First-principles data

formula; symmetry; theory; average imaginary part of the interband relative permittivity (800–2500 nm)
La4BiSe3; Pmmm; r2SCAN+rVV10; 6.3